Simulation summary

crystal  symmetry  functional  calculated minimum direct band gap [eV]
AgLi2NaI4  I-42m  DFT-HSE06  4.234